the reaction Al(C2H5)3F* → Al(C2H5)3* + F* on Al-terminated RuAl(100) by r2SCAN+rVV10//rev-vdW-DF2 (remark: the same calculation in rev-vdW-DF2 missed its lab check; only an estimate, as no saddle converged) → energy barrier for the surface reaction from the adsorbed initial state 0.42 eV
reaction SiN(CH3)2* → N(CH3)2* + Si* on Ru/Si-terminated CsCl-type RuSi(110) by rev-vdW-DF2 (remark: this method missed its lab check) → energy barrier for the surface reaction from the adsorbed initial state 1.23 eV
the reaction CNC(CH3)NCHO* → CHNC(CH3)NC* + O* on Ir(111) by rev-vdW-DF2 (remark: this method missed its lab check) → energy barrier for the surface reaction from the adsorbed initial state 1.03 eV
dissociation of adsorbed BO into adsorbed B and O on Mo(111) by r2SCAN+rVV10//rev-vdW-DF2 (remark: the same calculation in rev-vdW-DF2 missed its lab check) → energy barrier for the surface reaction from the adsorbed initial state 0.93 eV
CH2CHCH2* → CH2CHCH* + H* on Al/Rh-terminated RhAl(110) by optB88-vdW//rev-vdW-DF2 (remark: the same calculation in rev-vdW-DF2 missed its lab check) → energy barrier for the surface reaction from the adsorbed initial state 1.13 eV
CCHCHCC(a) → CCHCHC(a) + C(a) on the ruthenium (0001) surface by rev-vdW-DF2 (remark: this method missed its lab check) → energy barrier for the surface reaction from the adsorbed initial state 1.10 eV
reaction vtms* → Si(CH3)3* + CH2CH* on Cu(111), vtms: vinyltrimethylsilane, SiC5H12 by optB88-vdW//rev-vdW-DF2 (remark: the same calculation in rev-vdW-DF2 missed its lab check) → energy barrier for the surface reaction from the adsorbed initial state 0.97 eV, apparent activation energy relative to the gas-phase reactant 0.31 eV
dissociation of adsorbed CHCHCHCHCH into adsorbed CHCHCHCHC and H on Rh(111) by RPBE//rev-vdW-DF2 → energy barrier for the surface reaction from the adsorbed initial state 0.37 eV
elementary step Ta(NH)Cl4* → Ta(NH)Cl3* + Cl* on the N-terminated (10-11) surface of ε-phase TaN by r2SCAN+rVV10//rev-vdW-DF2 (remark: the same calculation in rev-vdW-DF2 missed its lab check; a bond is so stretched that an adsorbate may be little more than its pieces; the path may not begin at the reactant's pose) → energy barrier for the surface reaction from the adsorbed initial state 0.06 eV
scission of surface-bound CH3CCH into surface-bound CH3C and CH on the Al/Ni termination of NiAl(110) by RPBE//rev-vdW-DF2 → energy barrier for the surface reaction from the adsorbed initial state 1.61 eV, apparent activation energy relative to the gas-phase reactant 0.47 eV
SiCl2CH3(a) → CH3(a) + SiCl2(a) at the Si-terminated CoSi2(111) surface by RPBE//rev-vdW-DF2 → energy barrier for the surface reaction from the adsorbed initial state 0.88 eV
splitting of adsorbed SiHI2 into adsorbed SiHI and one iodine adatom on the silicon-terminated (10-11) plane of hexagonal MoSi2 by rev-vdW-DF2 (remark: this method missed its lab check; the surface itself rearranges; an adsorbate has partly split) → energy barrier for the surface reaction from the adsorbed initial state 0.18 eV
reaction Ti(N(CH3)2)2* → Ti(CH3NCH2)(N(CH3)2)* + H* on Si/Ti-terminated C54-TiSi2(131) (axes a < b < c) by rev-vdW-DF2 (remark: this method missed its lab check) → energy barrier for the surface reaction from the adsorbed initial state 0.48 eV
dissociation of adsorbed CH2NH into CH2N* and H* on Si-terminated t-WSi2(112) (tetragonal) by rev-vdW-DF2 (remark: this method missed its lab check) → energy barrier for the surface reaction from the adsorbed initial state 1.19 eV, apparent activation energy relative to the gas-phase reactant -0.65 eV
reaction dmap* → CH3N(CH3)CH2C(CH3)O* + H* on Al-terminated θ-CuAl2(001), dmap: 1-dimethylamino-2-propoxide by rev-vdW-DF2 (remark: this method missed its lab check; the saddle has no imaginary mode on a rigid slab) → energy barrier for the surface reaction from the adsorbed initial state 1.79 eV
the reaction SiHCl3* → SiHCl2* + Cl* on Ni/Si-terminated NiSi(111) precovered with 2.6 Si per nm², 1.16 nm² cell by optB88-vdW//rev-vdW-DF2 (remark: the same calculation in rev-vdW-DF2 missed its lab check on clean surfaces' barriers) → energy barrier for the surface reaction from the adsorbed initial state 1.23 eV, reverse activation barrier from the separately adsorbed products 1.94 eV, apparent activation energy relative to the gas-phase reactant 0.71 eV
SiH2CH3(a) → CH3(a) + SiH2(a) at the Si-terminated Mo3Si(110) surface by r2SCAN+rVV10//rev-vdW-DF2 (remark: the same calculation in rev-vdW-DF2 missed its lab check) → energy barrier for the surface reaction from the adsorbed initial state 1.11 eV
H atom transfer from adsorbed SiH3 to the Si-terminated NbSi2(10-12) surface, leaving SiH2* by optB88-vdW//rev-vdW-DF2 (remark: the same calculation in rev-vdW-DF2 missed its lab check) → energy barrier for the surface reaction from the adsorbed initial state 0.34 eV
Co(CO)3* → Co(CO)2* + CO* on Co(0001) by r2SCAN+rVV10//rev-vdW-DF2 (remark: the same calculation in rev-vdW-DF2 missed its lab check; a ligand is bound by another atom than usual; the program warned about an electronic state) → energy barrier for the surface reaction from the adsorbed initial state 0.31 eV
reaction CH2C* → CH2* + C* on Si-terminated HfSi(210) (axes b < c < a) by RPBE//rev-vdW-DF2 → energy barrier for the surface reaction from the adsorbed initial state 2.18 eV
SiCl2_ad → SiCl_ad + Cl_ad on the (010) facet of ScSi terminated by both Sc and Si (axis lengths c < a < b) by rev-vdW-DF2 (remark: this method missed its lab check; the barrier may be far too high, as the path may not begin at the reactant's lowest pose; only an estimate, as no saddle converged) → energy barrier for the surface reaction from the adsorbed initial state 0.65 eV, apparent activation energy relative to the gas-phase reactant -2.59 eV
the reaction Ti(CH3)* → Ti(CH2)* + H* on Si-terminated TiSi(210) (axes b < c < a) by optB88-vdW//rev-vdW-DF2 (remark: the same calculation in rev-vdW-DF2 missed its lab check) → energy barrier for the surface reaction from the adsorbed initial state 1.03 eV
the reaction NO* → N* + O* on Al/Sc-terminated Al3Sc(111) by optB88-vdW//rev-vdW-DF2 (remark: the same calculation in rev-vdW-DF2 missed its lab check) → energy barrier for the surface reaction from the adsorbed initial state 0.15 eV